First-principles data

compound & system & method & remark & result \\
\hline
α-cristobalite SiO2(101) with 4.9 single silanols per nm² & N atom (in C8H22HfN3; bonded to 2 H and Hf; accepting an H bond from O) of the adsorbed product of the step O-Hf(NEt2)3* + NH3 → O-Hf(NH2)(NEt2)2* + HNEt2 (earlier: Hf(NEt2)4 binds at O-H and loses NEt2 as HNEt2), coverage 0.61 per nm² & HSE06 ΔSCF on r²SCAN+rVV10 geometries & its lab check passed, but had no case like this; the product may have lower forms & N 1s core ionization energy (relative to the vacuum level of the surface with no adsorbate, calibrated using one experimental peak) 403.41 eV \\
NH$_2$/NH-terminated β-Si$_3$N$_4$(0001) with 6.0 NH$_2$ nm⁻² and 6.0 NH nm⁻² & surface N atom (bonded to 2 H and Si, and to Ta of the adsorbate; donating 2 H bonds to N; level with the adsorbate-free surface's top heavy atom) beside intact adsorbed TaF5, coverage 0.67 per nm² & r²SCAN ΔSCF on r²SCAN+rVV10 geometries & its lab check passed, but had no case like this & N 1s core ionization energy (relative to the vacuum level of the surface with no adsorbate, calibrated using one experimental peak) 402.93 eV; N 1s CLS relative to the substrate component 2.51 eV; N 1s CLS in the initial-state approximation, relative to the substrate peak 1.82 eV; N 1s final-state shift vs. the substrate line 0.69 eV \\